Calculated properties

isolated Rh(ads) at step B (triangular microfacet) of Pd(111) by transition-state theory on RPBE with PBEsol's prefactor (remark: the same calculation in r2SCAN+rVV10 missed its lab check on barriers; the adatom is metastable, as it's lower once it enters or rearranges the surface; the slab's magnetism may be an artefact; the prefactor is assumed, and may be tenfold off) => per-path rate constant for interlayer exchange down the step at 25 °C 1e+11 s⁻¹
a-Al₂SiO₅, reaction Al-O + NH3 → Al-NH2 + H-O of one molecule with one Al-O bond, site: 1.8 Å Al–O bond (typical), attacked Al CN 4 (O), leaving O with 1 Si and 2 Al neighbours at 92° and 138° to the bond, transition state by r2SCAN+rVV10 (remark: a learned potential made the glass; other bonds change too) => Bader charge on the attacked Al atom 2.48 e, Bader effective charge of the departing O atom -1.48 e, Bader charge of the molecule-derived N -1.65 e, Bader charge on the transferred H atom 0.59 e